Relaxed structures from a DFT study of these cases:
- bis(ethylcyclopentadienyl)ruthenium adsorbed on a full inhibitor layer of butanethiol (bound by BuSH + OH* → C4H9S* + H2O; 4.1 per nm²) on amorphous MoO3 with 4.1 OH per nm² (a model of molybdenum's native oxide)
- the reaction Ru(EtCp)2 → C14H17Ru* + H* (by C-H scission; Ru(EtCp)2 = bis(ethylcyclopentadienyl)ruthenium) at a full inhibitor layer of butanethiol (bound by BuSH + OH* → C4H9S* + H2O; 4.1 per nm²) on amorphous MoO3 with 4.1 OH per nm² (a model of molybdenum's native oxide)
- bis(ethylcyclopentadienyl)ruthenium adsorbed on a full inhibitor layer of butanethiol (bound by BuSH + OH* → C4H9S* + H2O; 4.1 per nm²), less one molecule per cell, on amorphous MoO3 with 4.1 OH per nm² (a model of molybdenum's native oxide)
- the reaction O-H* + Ru(EtCp)2 → O-Ru(EtCp)* + EtCpH (Ru(EtCp)2 = bis(ethylcyclopentadienyl)ruthenium) at a full inhibitor layer of butanethiol (bound by BuSH + OH* → C4H9S* + H2O; 4.1 per nm²), less one molecule per cell, on amorphous MoO3 with 4.1 OH per nm² (a model of molybdenum's native oxide)
- the reaction Ru(EtCp)2 → C14H17Ru* + H* (by C-H scission, and then H2O leaves to the gas; Ru(EtCp)2 = bis(ethylcyclopentadienyl)ruthenium) at a full inhibitor layer of butanethiol (bound by BuSH + OH* → C4H9S* + H2O; 4.1 per nm²), less one molecule per cell, on amorphous MoO3 with 4.1 OH per nm² (a model of molybdenum's native oxide)

They can include metastable forms and reference structures, such as a clean host or a free molecule. Learned potentials proposed many of the starting structures, and made any amorphous part.

A slab (C24H54Mo24O69S6), relaxed in r2SCAN+rVV10 with the first 43 atoms held:
177
Lattice="13 0 0 -6.5 11.2583 0 0 0 30" pbc="T T F"
O -2.151 4.494 6
O -0.95 9.185 7.229
O 8.567 1.091 7.396
Mo -2.117 4.834 7.626
O -1.539 6.527 7.747
O 6.435 5.624 7.984
O 9.152 5.327 8.115
O -0.499 4.087 8.322
O 10.257 3.019 8.43
O 5.813 8.746 8.506
O 2.169 2.164 8.592
O 3.189 4.625 8.637
Mo -1.074 8.255 8.609
O 0.763 7.199 8.722
Mo 8.963 1.84 8.828
O 2.924 8.847 8.979
O 7.749 3.328 9.081
Mo 7.602 5.463 9.164
O -2.623 8.65 9.317
O 4.824 2.537 9.488
Mo 2.947 3.269 9.6
O 0.022 9.267 9.84
O 9.829 0.616 9.915
O -0.38 1.605 9.937
O 7.693 7.056 9.885
Mo 1.635 8.255 9.87
Mo -0.291 3.282 9.985
O -5.095 9.765 10.029
O 7.378 1.193 10.089
Mo 6.277 8.704 10.109
O -2.503 11.09 10.23
Mo 6.331 2.698 10.397
O 1.331 3.843 10.587
O 6.424 4.612 10.554
O -1.199 6.78 10.633
O 5.244 7.024 10.683
O 5.21 9.742 10.908
Mo -3.538 9.984 10.949
O 9.081 5.018 10.977
O -1.529 3.874 11.064
O 2.178 7.141 11.236
O 3.85 4.557 11.278
O 2.118 9.838 11.312
O 3.042 2.073 11.516
Mo 9.002 0.253 11.623
O 9.07 2.463 11.739
Mo 4.892 5.771 11.89
O -2.703 8.6 11.948
O 5.972 2.459 12.058
Mo 9.667 4.059 12.299
Mo -1.51 7.237 12.255
O 7.362 8.286 12.352
O -4.08 10.882 12.37
O 10.298 0.206 12.677
O 7.497 0.506 12.819
O 0.144 7.735 12.756
O 0.77 1.898 12.92
O 6.15 5.142 13.038
O -2.137 5.754 12.957
O 3.909 6.645 13.104
Mo 2.696 1.631 13.16
Mo 1.933 7.03 13.216
O 11.105 3.108 13.534
O 8.604 4.424 13.634
O 4.553 0.825 13.65
O 1.435 5.553 13.863
Mo 6.28 1.222 13.972
O 3.115 3.023 14.008
Mo 7.18 8.431 14.067
Mo -0.54 2.171 14.192
O 5.661 9.325 14.347
O -1.895 8.113 14.389
O 2.136 8.164 14.454
O 6.598 2.907 14.612
O 7.042 6.791 14.778
O 1.923 0.641 14.924
O 11.852 0.671 14.941
Mo 6.698 4.815 14.879
O -4.418 9.138 14.891
O 6.641 0.341 15.363
O 0.178 3.071 15.421
O 3.03 10.672 15.431
O 5.218 4.934 15.636
Mo 4.6 10.27 15.838
Mo -2.415 8.258 16.028
H 3.065 5.773 16.167
O 7.826 4.797 16.3
O -3.305 6.618 16.271
S -2.268 10.726 16.383
S 4.28 8.066 16.543
Mo -4.773 11.039 16.49
H 1.427 5.405 16.605
O 6.604 10.302 16.569
H 1.917 8.306 16.707
H 2.825 3.39 16.89
C 2.432 5.518 17.021
O -1.041 8.032 16.981
S 9.583 2.677 17.128
S -1.163 4.945 17.091
H 7.671 1.32 17.284
Mo 9.54 5.01 17.273
C 2.69 8.034 17.43
H 7.691 6.979 17.531
C 2.934 4.208 17.605
O 1.692 0.969 17.693
H 6.617 8.339 17.694
H 7.304 2.963 17.815
H 0.494 3.455 17.799
C 8.013 2.14 17.923
H 3.993 4.291 17.867
S -4.112 9.011 17.905
H -0.509 10.708 17.943
C 2.459 6.661 18.038
S 4.123 11.097 17.965
H -1.118 2.803 18.096
C 7.498 7.871 18.128
C -1.572 10.933 18.066
H 3.74 1.474 18.245
C -0.485 3.691 18.212
H 2.742 8.827 18.186
H 5.461 1.754 18.269
H 2.394 3.934 18.517
C 4.681 1.072 18.62
H 1.509 6.706 18.585
H -2.009 10.171 18.712
H 3.238 6.467 18.784
O 9.166 5.242 18.891
H 5.721 9.619 18.888
H 12.756 0.036 19.015
H 6.437 5.583 19.151
H 5.259 6.87 19.244
C 5.404 10.627 19.156
H 8.776 0.818 19.436
C 8.111 1.681 19.372
H 7.117 1.311 19.638
C 7.277 7.512 19.589
C -0.394 4.112 19.667
C 6.164 6.479 19.722
H 0.27 4.978 19.756
H -1.376 4.428 20.034
H 8.201 7.122 20.024
C 4.611 1.06 20.146
H 1.072 2.588 20.079
H 9.56 3.045 20.192
H 7.019 8.413 20.158
H 3.737 3.033 20.336
H 7.913 3.617 20.302
H 2.91 9.83 20.33
H 3.71 0.513 20.443
C 8.535 2.721 20.398
H -0.57 2.13 20.47
C 0.14 2.962 20.518
H 5.493 3.016 20.455
H 4.176 8.63 20.489
H 5.455 0.498 20.564
C 4.883 10.655 20.587
C 4.587 2.467 20.726
H 10.992 0.391 20.832
C 3.828 9.594 20.879
H 5.049 5.401 21.244
C 5.876 6.109 21.169
H 5.747 10.497 21.244
H 6.752 5.653 21.638
C 8.434 2.172 21.814
H 4.516 2.455 21.815
H 5.612 6.994 21.755
H 9.054 1.28 21.934
C 0.367 3.365 21.968
H 1.105 4.169 22.037
H 7.405 1.89 22.053
H -0.557 3.726 22.425
C 3.521 9.466 22.364
H 0.731 2.527 22.564
H 8.759 2.906 22.554
H 2.762 8.705 22.55
H 3.155 10.409 22.776
H 4.417 9.189 22.926

A slab (C24H54Mo24O69S6), relaxed in r2SCAN+rVV10 with the first 43 atoms held:
177
Lattice="13 0 0 -6.5 11.2583 0 0 0 30" pbc="T T F"
O -2.151 4.494 6
O -0.95 9.185 7.229
O 8.567 1.091 7.396
Mo -2.117 4.834 7.626
O -1.539 6.527 7.747
O 6.435 5.624 7.984
O 9.152 5.327 8.115
O -0.499 4.087 8.322
O 10.257 3.019 8.43
O 5.813 8.746 8.506
O 2.169 2.164 8.592
O 3.189 4.625 8.637
Mo -1.074 8.255 8.609
O 0.763 7.199 8.722
Mo 8.963 1.84 8.828
O 2.924 8.847 8.979
O 7.749 3.328 9.081
Mo 7.602 5.463 9.164
O -2.623 8.65 9.317
O 4.824 2.537 9.488
Mo 2.947 3.269 9.6
O 0.022 9.267 9.84
O 9.829 0.616 9.915
O -0.38 1.605 9.937
O 7.693 7.056 9.885
Mo 1.635 8.255 9.87
Mo -0.291 3.282 9.985
O -5.095 9.765 10.029
O 7.378 1.193 10.089
Mo 6.277 8.704 10.109
O -2.503 11.09 10.23
Mo 6.331 2.698 10.397
O 1.331 3.843 10.587
O 6.424 4.612 10.554
O -1.199 6.78 10.633
O 5.244 7.024 10.683
O 5.21 9.742 10.908
Mo -3.538 9.984 10.949
O 9.081 5.018 10.977
O -1.529 3.874 11.064
O 2.178 7.141 11.236
O 3.85 4.557 11.278
O 2.118 9.838 11.312
O 3.036 2.07 11.507
Mo 9.005 0.252 11.624
O 9.078 2.461 11.736
Mo 4.887 5.775 11.891
O -2.704 8.597 11.957
O 5.968 2.461 12.057
Mo 9.67 4.06 12.298
Mo -1.51 7.235 12.255
O 7.34 8.297 12.36
O -4.083 10.885 12.365
O 10.287 0.2 12.697
O 7.49 0.507 12.801
O 0.141 7.754 12.754
O 0.772 1.903 12.943
O 6.149 5.143 13.032
O -2.127 5.743 12.951
O 3.911 6.66 13.102
Mo 2.7 1.639 13.156
Mo 1.944 7.093 13.223
O 11.103 3.096 13.543
O 4.55 0.823 13.643
O 8.609 4.427 13.632
O 1.454 5.646 13.941
Mo 6.277 1.224 13.955
O 3.121 3.032 14
Mo 7.174 8.435 14.078
Mo -0.545 2.166 14.213
O -1.898 8.054 14.411
O 2.176 8.278 14.408
O 5.666 9.336 14.39
O 6.593 2.904 14.606
O 7.033 6.789 14.78
O 1.962 0.63 14.911
Mo 6.688 4.818 14.873
O -4.409 9.125 14.891
O 11.867 0.656 14.957
O 6.648 0.332 15.339
O 0.159 3.065 15.452
O 5.206 4.93 15.626
O 3.071 10.718 15.68
Mo 4.665 10.28 15.946
Mo -2.387 8.189 16.061
H 3.041 5.79 16.178
O 7.815 4.786 16.291
O -3.283 6.56 16.329
S -2.22 10.666 16.364
Mo -4.705 11.015 16.468
S 4.309 8.064 16.562
O 6.671 10.282 16.578
H 1.424 5.412 16.676
H 1.951 8.314 16.737
H 2.845 3.407 16.887
H 7.501 1.478 17.007
S 9.57 2.607 17
O -1 7.966 16.996
C 2.442 5.53 17.054
S -1.168 4.898 17.202
Mo 9.528 4.917 17.281
H 7.7 6.97 17.511
C 2.724 8.045 17.462
C 2.971 4.217 17.609
O 1.775 0.954 17.663
C 7.967 2.113 17.766
H 4.037 4.303 17.84
H 6.641 8.333 17.756
H 7.366 3.017 17.867
S -4.071 8.98 17.911
H -0.472 10.697 17.933
H -1.025 2.677 17.974
C -1.538 10.911 18.049
H 0.512 3.536 18.104
C 2.498 6.671 18.072
C 7.534 7.844 18.142
S 4.355 11.138 18.104
H 3.741 1.429 18.237
H 5.451 1.748 18.186
H 2.78 8.836 18.218
C -0.554 3.603 18.323
H 2.463 3.926 18.534
C 4.704 1.055 18.581
H 1.561 6.723 18.638
H -1.969 10.156 18.705
H 3.29 6.474 18.805
H 8.486 0.384 18.946
O 9.102 5.057 18.898
H 6.23 9.91 18.922
H -0.032 0.385 19.076
C 8.061 1.379 19.094
H 6.485 5.537 19.128
C 5.748 10.837 19.225
H 5.322 6.828 19.312
H 7.032 1.224 19.42
C 7.358 7.444 19.599
C 6.242 6.414 19.739
C -0.824 3.84 19.797
H -0.473 5.955 19.797
H 9.876 2.131 19.946
H -1.902 3.908 19.97
H 8.292 7.035 19.993
C 4.691 1.069 20.111
C 8.813 2.096 20.203
H 0.937 5 20.222
H 7.125 8.329 20.202
H -0.475 2.951 20.339
H 3.96 3.1 20.284
H 8.48 3.137 20.266
H 5.712 2.962 20.373
C -0.145 5.078 20.367
H 5.514 0.463 20.507
H 3.771 0.58 20.45
H 4.753 8.68 20.506
H 3.387 9.77 20.452
C 4.774 2.482 20.668
C 5.287 10.754 20.674
H 11.323 0.439 20.984
C 4.342 9.591 20.956
C 6.014 5.996 21.184
H 5.178 5.3 21.271
H 6.191 10.641 21.285
H 8.877 0.35 21.488
C 8.617 1.409 21.547
H 6.902 5.506 21.592
H 4.724 2.492 21.759
C -0.461 5.276 21.843
H 5.794 6.862 21.814
H 7.575 1.473 21.868
H -1.535 5.406 21.995
H 0.042 6.155 22.247
H 9.234 1.864 22.326
H -0.146 4.411 22.432
C 4.113 9.371 22.444
H 3.422 8.546 22.624
H 3.697 10.265 22.916
H 5.051 9.139 22.953

A slab (C38H72Mo24O69RuS6), relaxed in r2SCAN+rVV10 with the first 43 atoms held:
210
Lattice="13 0 0 -6.5 11.2583 0 0 0 32.5" pbc="T T F"
O -2.151 4.494 6
O -0.95 9.185 7.229
O 8.567 1.091 7.396
Mo -2.117 4.834 7.626
O -1.539 6.527 7.747
O 6.435 5.624 7.984
O 9.152 5.327 8.115
O -0.499 4.087 8.322
O 10.257 3.019 8.43
O 5.813 8.746 8.506
O 2.169 2.164 8.592
O 3.189 4.625 8.637
Mo -1.074 8.255 8.609
O 0.763 7.199 8.722
Mo 8.963 1.84 8.828
O 2.924 8.847 8.979
O 7.749 3.328 9.081
Mo 7.602 5.463 9.164
O -2.623 8.65 9.317
O 4.824 2.537 9.488
Mo 2.947 3.269 9.6
O 0.022 9.267 9.84
O 9.829 0.616 9.915
O -0.38 1.605 9.937
O 7.693 7.056 9.885
Mo 1.635 8.255 9.87
Mo -0.291 3.282 9.985
O -5.095 9.765 10.029
O 7.378 1.193 10.089
Mo 6.277 8.704 10.109
O -2.503 11.09 10.23
Mo 6.331 2.698 10.397
O 1.331 3.843 10.587
O 6.424 4.612 10.554
O -1.199 6.78 10.633
O 5.244 7.024 10.683
O 5.21 9.742 10.908
Mo -3.538 9.984 10.949
O 9.081 5.018 10.977
O -1.529 3.874 11.064
O 2.178 7.141 11.236
O 3.85 4.557 11.278
O 2.118 9.838 11.312
O 3.026 2.057 11.455
Mo 8.984 0.254 11.621
O 9.085 2.462 11.671
Mo 4.909 5.758 11.911
O 5.98 2.468 12.057
O -2.648 8.655 12.091
Mo -1.529 7.225 12.235
Mo 9.689 4.031 12.258
O 7.479 8.267 12.261
O -4.087 10.918 12.326
O 10.305 0.212 12.641
O 7.536 0.558 12.86
O 0.064 7.711 12.887
O 0.795 1.95 13.025
O -2.204 5.789 12.979
Mo 2.77 1.743 13.145
O 6.125 5.22 13.141
O 3.847 6.609 13.1
Mo 1.89 6.887 13.213
O 11.088 3.106 13.493
O 8.611 4.368 13.599
O 1.332 5.345 13.611
O 4.524 0.929 13.662
O 3.172 3.225 13.82
Mo 6.294 1.267 14.018
Mo 7.269 8.44 13.967
Mo -0.602 2.147 14.208
O 5.692 9.256 14.175
O 6.662 2.895 14.642
O 2.003 7.813 14.627
O -4.492 9.439 14.694
O 11.727 0.601 14.804
O 7.404 6.82 14.789
Mo 7.029 4.888 14.923
O 2.089 0.853 14.967
O 6.568 0.302 15.376
O 2.994 10.421 15.396
O -0.054 2.982 15.564
H 2.958 5.486 15.646
O -2.196 7.289 15.553
Mo 4.62 10.137 15.688
O 5.678 4.959 15.906
H 2.164 3.138 16.109
S 4.519 7.818 16.068
O 8.337 4.642 16.301
Mo -4.705 10.983 16.312
O 6.593 10.491 16.382
S -2.211 10.263 16.452
H 3.832 3.459 16.586
C 2.584 5.195 16.629
H 1.518 5.453 16.643
C 2.79 3.704 16.793
Mo -2.385 7.929 17.085
H 2.393 7.88 17.152
H 8.031 0.597 17.358
H 5.679 1.665 17.413
C 3.372 7.477 17.426
H 3.937 1.63 17.515
S 9.824 2.118 17.645
O 1.964 0.661 17.721
C 3.329 5.986 17.693
H 7.414 6.734 17.711
S -4.43 8.84 17.732
H 2.558 3.363 17.805
Mo 9.391 4.388 17.832
H 4.354 5.613 17.773
H 6.328 8.101 17.827
S 4.135 10.538 17.92
C 4.843 1.278 17.995
H 7.45 2.133 17.987
H 0.183 2.616 17.954
C -1.634 11.024 18.006
C 8.214 1.369 18.111
S -1.237 4.553 18.09
O -3.173 6.413 18.157
C 7.253 7.68 18.227
H -0.63 10.624 18.161
H 3.734 8.052 18.29
O -1.028 8.031 18.461
H 12.654 0.348 18.56
H 2.865 5.82 18.673
C -0.315 3.141 18.772
H -2.281 10.659 18.804
H 6.235 9.885 18.861
H 6.007 3.567 18.953
C 5.599 10.76 18.964
H 4.285 3.86 19.146
H -2.782 6.435 19.066
H -1.034 2.462 19.235
O 8.448 4.355 19.226
H 1.508 4.166 19.29
C 4.867 1.791 19.435
H 1.146 6.844 19.388
C 8.18 0.777 19.516
C 5.125 3.284 19.533
H 8.988 0.052 19.616
H 7.258 0.186 19.589
H 6.236 5.61 19.666
C 7.214 7.508 19.737
H 1.893 8.395 19.69
C 0.687 3.657 19.802
H 5.135 6.964 19.758
C -1.093 8.28 19.766
H 3.908 1.54 19.901
H 5.625 1.251 20.008
H 1.685 1.768 20.028
H 8.172 7.113 20.085
H -3.15 9.12 20.142
C 6.082 6.575 20.15
C 1.344 7.576 20.175
H 7.097 8.485 20.223
H 0.213 4.416 20.43
C 5.24 10.984 20.426
H 11.171 0.657 20.538
C -2.172 8.869 20.523
H 7.507 2.542 20.566
H 5.302 3.59 20.567
C 0.035 8.108 20.638
C 8.239 1.743 20.691
H 9.216 2.237 20.712
C 1.235 2.531 20.673
H -1.94 4.21 20.709
H 4.919 8.885 20.781
H 3.452 9.829 20.789
H 3.135 6.582 20.863
H 6.193 11.146 20.945
C 4.499 9.84 21.108
H 0.398 2.047 21.189
H 3.057 3.574 21.218
H 8.8 5.496 21.26
C 2.198 6.963 21.272
C -2.097 4.846 21.565
Ru -1.675 7.035 21.59
C 2.247 3.023 21.699
H 1.673 6.133 21.749
C 5.978 6.387 21.658
C 9.701 5.558 21.847
C -1.661 9.172 21.819
H 5.137 5.741 21.918
C -0.313 8.699 21.891
H 6.975 0.6 22.03
C 7.987 1.016 22.005
H 2.451 7.695 22.043
H 8.68 0.181 22.135
H 6.88 5.928 22.066
H 5.832 7.342 22.171
H 2.692 2.194 22.256
H 1.783 3.695 22.425
C -1.157 5.142 22.59
H -2.201 9.673 22.609
C 4.581 9.945 22.626
H -0.156 4.745 22.663
H 0.336 8.782 22.75
H 8.098 1.681 22.864
H 5.617 9.851 22.963
H 4.213 10.912 22.975
C -3.102 6.292 23.052
H 3.999 9.166 23.121
C -1.77 6.041 23.523
H -3.828 6.929 23.536
H 0.828 6.889 24.057
C -1.182 6.553 24.801
H 0.622 5.347 24.883
C 0.331 6.399 24.895
H -1.464 7.602 24.929
H -1.651 6.013 25.633
H 0.708 6.835 25.821

A slab (C38H72Mo24O69RuS6), relaxed in r2SCAN+rVV10 with the first 43 atoms held:
210
Lattice="13 0 0 -6.5 11.2583 0 0 0 32.5" pbc="T T F"
O -2.151 4.494 6
O -0.95 9.185 7.229
O 8.567 1.091 7.396
Mo -2.117 4.834 7.626
O -1.539 6.527 7.747
O 6.435 5.624 7.984
O 9.152 5.327 8.115
O -0.499 4.087 8.322
O 10.257 3.019 8.43
O 5.813 8.746 8.506
O 2.169 2.164 8.592
O 3.189 4.625 8.637
Mo -1.074 8.255 8.609
O 0.763 7.199 8.722
Mo 8.963 1.84 8.828
O 2.924 8.847 8.979
O 7.749 3.328 9.081
Mo 7.602 5.463 9.164
O -2.623 8.65 9.317
O 4.824 2.537 9.488
Mo 2.947 3.269 9.6
O 0.022 9.267 9.84
O 9.829 0.616 9.915
O -0.38 1.605 9.937
O 7.693 7.056 9.885
Mo 1.635 8.255 9.87
Mo -0.291 3.282 9.985
O -5.095 9.765 10.029
O 7.378 1.193 10.089
Mo 6.277 8.704 10.109
O -2.503 11.09 10.23
Mo 6.331 2.698 10.397
O 1.331 3.843 10.587
O 6.424 4.612 10.554
O -1.199 6.78 10.633
O 5.244 7.024 10.683
O 5.21 9.742 10.908
Mo -3.538 9.984 10.949
O 9.081 5.018 10.977
O -1.529 3.874 11.064
O 2.178 7.141 11.236
O 3.85 4.557 11.278
O 2.118 9.838 11.312
O 3.034 2.063 11.472
Mo 9.003 0.252 11.631
O 9.094 2.456 11.674
Mo 4.905 5.759 11.907
O 5.982 2.46 12.055
O -2.666 8.643 12.088
Mo -1.532 7.221 12.234
Mo 9.687 4.032 12.26
O 7.4 8.264 12.27
O -4.089 10.912 12.33
O 10.321 0.205 12.659
O 7.557 0.558 12.868
O 0.057 7.712 12.887
O 0.812 1.919 13.041
O -2.202 5.782 12.977
O 6.102 5.191 13.137
O 3.856 6.625 13.101
Mo 2.787 1.721 13.159
Mo 1.903 6.914 13.215
O 11.096 3.103 13.49
O 8.596 4.368 13.586
O 1.353 5.378 13.637
O 4.535 0.898 13.651
O 3.171 3.191 13.872
Mo 6.301 1.253 14.021
Mo 7.227 8.446 13.978
Mo -0.567 2.198 14.225
O 5.682 9.309 14.254
O 6.641 2.891 14.63
O 2.014 7.874 14.607
O -4.463 9.386 14.674
O 7.325 6.824 14.782
O 11.79 0.688 14.938
Mo 6.986 4.872 14.911
O 2.139 0.798 14.999
O 6.576 0.298 15.383
O 3.045 10.585 15.413
O 0.021 3.123 15.502
O -2.023 7.068 15.62
H 3.072 5.376 15.654
Mo 4.634 10.218 15.77
O 5.684 4.945 15.956
S 4.459 7.906 16.15
H 2.237 3.074 16.22
O 8.362 4.594 16.222
Mo -4.611 10.867 16.297
S -2.094 10.06 16.45
O 6.665 10.466 16.441
H 1.534 5.454 16.497
C 2.589 5.181 16.614
C 2.731 3.709 16.949
H 3.79 3.444 16.974
Mo -2.291 7.722 17.132
H 2.264 7.882 17.084
C 3.238 7.522 17.429
H 4.237 1.497 17.485
S 8.776 1.904 17.62
H 7.557 6.499 17.569
H 6.424 7.822 17.616
O 2.191 0.46 17.735
H 5.982 1.486 17.673
C 3.243 6.025 17.694
S -4.366 8.637 17.654
H 0.183 2.383 17.833
Mo 9.18 4.174 17.835
H 4.275 5.688 17.825
H 2.302 3.487 17.933
S 4.125 10.654 18.016
C -1.44 10.817 17.981
C 5.05 1.077 18.074
S -1.479 4.043 18.125
C 7.336 7.436 18.075
H -0.431 10.41 18.08
O -3.079 6.19 18.165
H 3.513 8.108 18.314
H 11.719 1.66 18.514
O -0.981 7.849 18.541
C -0.602 2.512 18.582
H 2.738 5.835 18.647
H 6.42 10.66 18.692
H 5.659 9.082 18.841
H -2.049 10.421 18.792
H -2.744 6.205 19.087
C 5.531 10.143 19.05
H 8.068 0.323 19.227
O 8.269 4.377 19.247
C 8.273 1.395 19.304
H 4.131 3.485 19.328
H 5.981 5.521 19.381
H 1.13 6.803 19.391
C 4.848 1.45 19.545
H 7.335 1.92 19.474
H 5.878 3.363 19.484
H 1.978 2.038 19.589
C 7.223 7.258 19.578
H 5.091 7 19.656
C 4.931 2.941 19.832
C -1.042 8.183 19.83
H 1.996 8.252 19.835
H 3.87 1.065 19.853
H 8.123 6.759 19.938
C -0.017 2.706 19.982
C 5.989 6.448 19.957
H 0.294 3.754 20.083
H 7.196 8.234 20.074
H 0.945 0.772 20.174
H 5.583 0.91 20.157
C 1.37 7.448 20.239
H -3.089 9.063 20.169
H 10.14 1.13 20.344
C 1.186 1.83 20.309
H 9.469 2.749 20.447
C 9.21 1.69 20.458
C 5.333 10.351 20.545
H -2.124 4.359 20.635
C -2.109 8.828 20.556
H -0.804 2.555 20.731
C 0.091 8.043 20.703
H 3.217 10.03 20.746
H 11.774 0.16 20.779
H 3.053 6.244 20.842
H 4.176 8.568 20.829
H 4.854 3.141 20.904
H 6.254 10 21.03
C 4.147 9.614 21.149
C 2.147 6.663 21.282
C 5.932 6.129 21.444
H 8.751 5.74 21.528
C -2.176 4.917 21.557
C 1.685 2.075 21.726
H 6.723 5.429 21.723
H 4.984 5.665 21.72
H 1.542 5.842 21.669
Ru -1.609 7.037 21.684
C 8.556 1.369 21.801
H 7.55 1.805 21.819
C -1.585 9.188 21.834
H 8.419 0.285 21.901
H 1.98 3.121 21.859
C -0.241 8.705 21.925
H 2.556 1.458 21.959
C 9.707 5.674 22.018
H 6.05 7.033 22.05
H 2.45 7.287 22.125
H -0.156 4.58 22.442
H 0.908 1.852 22.465
C -1.122 5.057 22.504
H -2.117 9.734 22.599
C 4.138 9.682 22.669
H 0.412 8.824 22.778
H 10.41 1.614 22.911
C 9.362 1.919 22.972
H 9.348 3.01 22.969
H 4.15 10.716 23.018
H 3.251 9.204 23.091
H 5.015 9.182 23.087
C -2.925 6.286 23.251
C -1.578 5.909 23.563
H 8.969 1.575 23.931
H -3.55 6.926 23.856
H 1.045 6.842 23.981
H 0.985 5.156 24.484
C 0.659 6.165 24.743
C -0.858 6.254 24.829
H -1.159 7.257 25.144
H -1.215 5.574 25.613
H 1.116 6.424 25.699
